Simulation summary

dehydrated amorphous SiO2 with 1.4 free OH groups per nm² and strained, exposed Si atoms, reaction GeCl4 → GeCl3* + Cl*, supercell area 1.45 nm², p_gas = 10 Pa | transition-state theory on r2SCAN+rVV10 (remark: this method missed its lab check on sticking probabilities; one patch of a glass that a learned potential made; the product can fall back, so it assumes a further step that takes 1 s; the slab has a lower form; with estimated vibrations) | log10 of the net rate per site in s⁻¹, ignoring competing reactions (150 °C): -2.1 | log10 of the net rate per site in s⁻¹, ignoring competing reactions (250 °C): -4.1 | log10 of the net rate per site in s⁻¹, ignoring competing reactions (350 °C): -5.5 | log10 of the net rate per site in s⁻¹, ignoring competing reactions (450 °C): -6.5